* Ba2CaPbTe4 (space group P2/m): rSCAN (remark: doubtful) electron effective mass m* 0.41 m₀
* Br5H2In (space group P1, triclinic): MGGAC electron effective mass m* 0.87 m₀